1. an O vacancy holding one H in amorphous InGaZnO4, mean over 3 sites with 1 Ga + 2 Zn around the site: HSE06 (remark: a learned potential made the glass; not checked against measurements; the RPA puts such levels lower in energy; leaves out sites that trap nothing; some of its traps are shallow in r2SCAN, and may ionise in a larger cell) (+1/−1) charge transition level below the CBM -0.87 eV, CTL (+1/-1) depth from the CBM, including any downhill hop at each charge -0.87 eV